DFT (PBEsol) predicts that the neutral point defect F_i in Zn4Mg3S7 in Cm (42-atom supercell) has a computed widest gap near the Fermi level of 2.544 eV and a computed gap between filled and empty levels of 0.000 eV.